Computed values

Task: estimate the MACE-MPA-0 (machine-learned potential) result for rhombohedral ScBiAl$_{2}$O$_{6}$ (R3).
Answer: formation energy -2.77 eV per atom

Q: What does DFT-LDA give for tetragonal NaAgRe$_{2}$O$_{8}$ (I$\bar{4}$) (remark: doubtful: it includes the strain energy of another functional's geometry)?
A: The formation energy is -1.82 eV per atom.

Q: What does PBE+D3(BJ) give for a sheet of Bi3Se4 (R-3m) (1 layer)?
A: The formation energy is -0.27 eV per atom.

Q: What does GGA-PBEsol give for orthorhombic Sr$_{3}$ZrSn$_{2}$O$_{9}$ (Cmmm)?
A: The formation energy is -2.67 eV per atom.